Calculated properties

Crystal & Space group & System & Method & Remark & Result \\
\hline
gas-phase reaction SiBr(OH)$_{3}$ + H$_{2}$O → Si(OH)$_{4}$ + HBr & - & - & PBE0-D3(BJ)//ωB97X-D3(BJ) & - & reaction enthalpy at 298 K -16.0 kJ/mol \\
CH$_{3}$CH(CH$_{3}$)OH on the mixed silicon/titanium-terminated Ti$_{5}$Si$_{3}$ (0001) surface & - & - & detailed balance with unit sticking on r2SCAN+rVV10//rev-vdW-DF2 & the same calculation in rev-vdW-DF2 missed its lab check on binding energies; run without spin, with rev-vdW-DF2's change with spin added; the program warned about an electronic state & log10 of the desorption rate constant in s⁻¹ (200 °C) 3.2; log10 of the desorption rate constant in s⁻¹ (300 °C) 5.4; log10 of the desorption rate constant in s⁻¹ (400 °C) 7.0 \\
MgO & Fm-3m & Li on Mg's site next to N on O's site, charge -1, spin 1/2, about C4v symmetry, nucleus: N with 5 Mg at 2.10 to 2.14 Å and 1 Li at 2.23 Å, part of the defect and with the most spin & r2SCAN on HSE06 geometries & in a test radical the isotropic part was over 25% off the all-electron value & isotropic ¹⁴N hyperfine coupling a 37.3 MHz; axial ¹⁴N hyperfine coupling b (A∥ = a + 2b) 36.3 MHz \\
one Sc atom on free-standing monolayer 1T-PtS2 with two S vacancies, one in each face and as close as they can be & - & - & rev-vdW-DF2 on r2SCAN+rVV10 geometries & the same calculation in r2SCAN+rVV10 missed its lab check; the empty opening is metastable & energy relative to the free atom (at the transition state for passing through) -5.93 eV; energy relative to an adatom on the pristine sheet (at the transition state for passing through) -1.58 eV \\
aluminum antimonide & F$\bar{4}$3m & primary Al recoil, 144-atom simulation box at 0 K, individual trajectory at recoil energy 15.7 eV, 4 bonded Sb neighbours, impulse along [1 1 0.17] at 28° to the direction towards one of them, Al atom 4.3 Å forward along the recoil axis and 0.5 Å off it & RPBE on r2SCAN geometries & not checked against measurements & energy stored in the relaxed damage 2.25 eV \\
OH,H-passivated GaAs(110) (1 OH per outermost Ga, 1 H per outermost As) & - & recoil ejection of Ga(OH) from the surface, 1.35 nm² cell, 0 K, initial velocity along the outward normal given to the whole Ga(OH) unit, which is anchored by 3 Ga-As bonds and whose Ga sits 1.94 Å below the top atom & r2SCAN & not checked against measurements & frozen-atom removal energy (to take neutral Ga(OH) far away with every atom frozen) 4.28 eV \\
aqueous oxidation of the Si-Si bond of SiH2(NH2)-SiH3 (a cluster model of silicon-rich nitride) by HO2⁻ & - & 3 additional explicit water molecules, 1 M etchant, stepwise oxidation & ωB97M-V/SMD//B3LYP-D4 & this method missed its lab check; probably overstates the barrier, as another protonated group would leave first & gas-phase electronic part of the Gibbs energy barrier at 25 °C -51.2 kJ/mol; continuum solvation part of the Gibbs energy barrier at 25 °C 96.7 kJ/mol; zero-point part of the Gibbs energy barrier at 25 °C -2.6 kJ/mol; thermal enthalpy part of the Gibbs energy barrier at 25 °C -3.6 kJ/mol; entropic (-TΔS) part of the Gibbs energy barrier at 25 °C 9.0 kJ/mol \\
(111) facet of CaF$_{2}$ & - & reaction Ca(CO)* + 2 F* → Ca vacancy + CaF2(CO)(g) at a top Ca atom (originally bonded to 7 F), 1.52 nm^2 surface supercell & RPBE//r2SCAN+rVV10 & not checked against measurements & desorption energy of the etch product 4.50 eV \\
breakdown of Pt(CH$_{3}$)(CO)$_{2}$ already adsorbed on platinum (111) into Pt(CH$_{3}$)(CO)* and CO* & - & - & harmonic transition-state theory on optB88-vdW//rev-vdW-DF2 & the same calculation in rev-vdW-DF2 missed its lab check on barriers & log10 of the backward rate constant in s⁻¹ (300 °C, per site at unit coverages) 9.1 \\
an extra Zn atom in amorphous Ru50Ti50 & - & relaxed from the largest voids, mean over sites & PBEsol on r2SCAN geometries & not checked against measurements; a learned potential made the glass; some hops don't start from their lowest state & solution energy at the easiest hop's saddle (against bulk Zn) 1.17 eV \\
In-Zn-O in the amorphous phase (In:Zn at. ratio 1:5) & - & O atom (bonded to 4 Zn at 1.96 to 2.04 Å) (the lower in coupling of 2 such), undefected host, quenched structure no. 5 & LAK on r2SCAN geometries & such values missed their lab check; a learned potential made the glass; the sign means little, as η is near 1 & quadrupole coupling C_Q of ¹⁷O -2.46 MHz \\
CH$_{3}$CH(CH$_{3}$)OH adsorbate on Ir(111) predosed with 1.9 hfac per square nanometre & - & 1.61 nm² cell, hfac: hexafluoroacetylacetonate & rev-vdW-DF2 & - & shortest bond from adsorbate O to surface Ir 2.17 Å; longest C-C bond length within the adsorbate 1.52 Å; C-O bond length within the adsorbate 1.49 Å \\